DFT results

Formula & Space group & System & experimental value & Theory & Remark & Result \\
\hline
NbAl & #123 & - & - & PET-OMat-S (machine-learned potential) & - & elastic stiffness c11 300.9 GPa; elastic stiffness c12 42.54 GPa; elastic stiffness c13 106.2 GPa; elastic stiffness c33 192.1 GPa; elastic stiffness c44 88.80 GPa \\
GaAlO3 & R32 & at 5 GPa & - & PET-OMAD-S (machine-learned potential) & without LO-TO splitting & top zone-centre optical mode 716 cm-1 \\
ZnMnSb2 & P4/nmm & - & - & PET-OMat-S (machine-learned potential) & not the ground state & V/N 22 Å³/atom \\
Mg$_7$La & #123 & - & - & r2SCAN meta-GGA & - & elastic stiffness c33 53.74 GPa; elastic stiffness c44 38.83 GPa \\
TaReS2Te2 & P-6m2 & - & - & r2SCAN+D3(BJ) & - & near-Fermi-level density of states (DOS, window half-width ≈ 0.2 eV) 1.008 states/eV per atom \\
WNbAlN3 & P-6 & - & - & PET-OMAD-S (machine-learned potential) & - & V/N 11 Å³/atom \\
CSi$_5$ & #164 & - & - & PET-OMAD-S (machine-learned potential) & without LO-TO splitting & top zone-centre optical mode 723 cm-1 \\
Pt$_3$CoGeSi$_3$ & #6 & - & - & rev-vdW-DF2 & - & calculated VBM–CBM gap 0.0 eV \\
In$_2$GaScSb$_4$ & #156 & - & - & MACE-MPA-0+D3(BJ) (machine-learned potential) & - & minimum optical phonon frequency ω$_{min}$ at the Γ point (imaginary modes negative) 15.54 cm-1 \\
Mn$_2$CoNi & #47 & - & - & GGA-PBEsol & - & V/N 11 Å³/atom \\
BaSrTi$_2$O$_6$ & #123 & +1.5% shear strain between [110] and [001] & - & GGA-PBEsol & doubtful: the result may have an error that comes from the set-up or the analysis & CBM effective mass 0.56 mₑ \\
Mo$_3$Se$_4$ & - & 2D sheet & - & SCAN & - & electron work function 4.9 eV \\
CdZn$_3$S$_3$Se & #156 & - & - & vdW-DF & - & bulk modulus B$_0$ 48 GPa \\
CdZnS$_2$ & #156 & -2.4% uniaxial strain along [1-100] & - & GGA-PBEsol & - & V/N 22 Å³/atom \\
MnFeB8 & P2/m & -2% uniaxial strain along [001] & - & GGA-PBE & - & V/N 7 Å³/atom \\
CSi$_3$O$_8$ & #42 & - & - & GGA-PBE & - & CBM effective mass 0.63 mₑ \\
VHfCN & #119 & - & - & r2SCAN meta-GGA & - & calculated VBM–CBM gap 0.0 eV \\
CaCu5-type LaNi5 & P6/mmm & - & - & vdW-DF & - & near-Fermi-level density of states (DOS, window half-width ≈ 0.2 eV) 1.202 states/eV per atom \\
CoCu$_2$Al$_2$ & #160 & +2% biaxial strain in the (0001) plane, other dimensions held & - & GGA-PBE & - & mean NN distance 2.525 Å; smallest first-neighbour distance of cobalt 2.451 Å; longest Co–neighbour distance in the first coordination sphere 2.768 Å \\
ZrCrN$_2$ & #123 & - & - & GGA-PBEsol & - & magnetization M 0.7 μB/atom \\
hexagonal close-packed Ti & - & - & Debye temperature 420 K (low-temperature value) & r2SCAN meta-GGA & - & θ$_D$ from elastic constants 449.1 K \\
Cs$_2$LiBiBr$_6$ & #123 & - & - & GGA-PBE & doubtful: it includes the strain energy of another functional's geometry & E$_f$ -1.4 eV per atom \\
Mn$_2$CoNiP$_2$ & #31 & +1.5% biaxial strain in the (001) plane & - & MACE-MPA-0 (machine-learned potential) & - & E$_{strained}$ − E$_{unstrained}$ 4.108 meV per atom; mean in-plane stress (negative in compression) 3.742 GPa \\
SnO$_2$ & #198 & - & SnO2 (cassiterite, P42/mnm): density 6.95 g/cm³ (single crystal) & GGA-PBEsol & - & crystal density 3.893 g/cm3; mean NN distance 1.929 Å; unit-cell parameter a 8.011 Å; average nearest-neighbor distance at the 4-coordinate Sn site 1.939 Å \\